DFT results

Crystal & Symmetry & Functional & Result \\
\hline
Zr$_{2}$TiPd$_{4}$P$_{4}$ & Pm & r²SCAN & elastic shear modulus 68.7 GPa; Young's modulus of elasticity 179 GPa; negative ratio of transverse to axial strain 0.30; mass density 7.22 g/cm^3; K 151 GPa; universal anisotropic index 0.28 \\
TiNb$_{3}$Mn$_{8}$ & Cm & r²SCAN & Drude plasma frequency 1.54 eV; root mean square (RMS) electron velocity on the Fermi surface 1.41 ×10⁵ m/s; resistivity–mean free path product (ρλ) 32.8 ×10⁻¹⁶ Ω m²; ω$_{p}$,min 1.33 eV; max. plasma freq. 1.66 eV; ρ × λ (best axis) 29.4 ×10⁻¹⁶ Ω m² \\
SrLaNi10 & Pmmm & r²SCAN & volume per atom 14.1 A^3/atom \\
LiNb$_{3}$Rh$_{4}$Bi$_{4}$ & I-42m & r²SCAN & main component V$_{zz}$ of the EFG tensor at Li 0.027 ×10²¹ V/m²; asymmetry parameter η of the Li EFG tensor 0.00; Li quadrupolar coupling constant C$_{Q}$ (absolute value) 0.026 MHz; highest zero-field quadrupole resonance frequency of the Li nuclei 0.013 MHz; main component V$_{zz}$ of the EFG tensor at Rh -3.85 ×10²¹ V/m²; asymmetry parameter η of the Rh EFG tensor 0.10 \\
Ba$_{2}$YScS$_{5}$ & Cmc2$_{1}$ & r²SCAN+rVV10 & b-axis hole effective mass 0.44 m0; hole effective mass along [001] 1.9 m0; hole eff. mass (a direction) 1.9 m0 \\
CaFeB14 & Imma & r²SCAN & conduction-band effective mass along b 0.34 m0; electron mass parallel to the c-axis 0.47 m0; electron effective mass along [100] 0.76 m0 \\
Mg$_{2}$Zr$_{3}$PdPt$_{2}$Al & Amm2 & r²SCAN & E$_{f}$ -0.82 eV atom⁻¹ \\
BaCuHgF$_{6}$ & C2 & r²SCAN & valence-band separation E$_{v1}$ − E$_{v2}$ within the VBM spin channel 0.40 eV; energy distance to the opposite-spin VBM 0.11 eV \\